Simulation summary

Calculations on As2Br2MnV [No. 6] (under 1.5 GPa) with DFT (PBEsol) yield a longest As bond length in the first coordination shell of 2.415 Å and a (V − V_0)/V_0 of -3.391 %.